Experiment gives Zn(N3)2 (phase not stated) a formation enthalpy of 50.8 kcal/mol. r2SCAN+rVV10 predicts that Zn(N3)2 (P21/c) has a formation energy of 0.35 eV per atom.